First-principles data

Q: What does BLYP give for hexagonal BaF2 (barium difluoride) [P-62m]?
A: The energy relative to the fluorite phase is 58.55 meV atom⁻¹.